substitutional Zn on a top-layer Ti site of the Si/Ti-terminated C54 TiSi$_2$(131) surface (lattice constants ordered a < b < c) was studied in r2SCAN+rVV10 on rescaled rev-vdW-DF2 geometries (remark: the same calculation in rev-vdW-DF2 missed its lab check on pure metals), where its E$_{sub}$ (Zn replacing Ti, solid Zn and Ti as references) equals 1.15 eV and its energy of segregation from the corresponding site 4.6 Å deep to this site (negative if favorable) equals -2.16 eV.